First-principles data

r2SCAN gives RbPb4CuTe5 (I-4) a hole effective mass in the heaviest direction of 2.05 mₑ, a m*_DOS,h of 6.34 mₑ, an energy separation to the next band at the valence band maximum of 0.14 eV, a minimum splitting between the top two valence bands near the VBM of 0.00 eV and an electron Fermi surface complexity factor of 6.4.
PBEsol gives HfTa15O35 (Amm2) (wavelength: 633, thickness: 10) a CIE a* of 20, a yellowness (b*) of -6, a CIE 1976 a,b chroma of 21, a solar-weighted absorptance of a planar surface of 58 %, a luminous transmittance in daylight (10 nm film) of 87 % and a width of the hyperbolic energy window of 1.22 eV.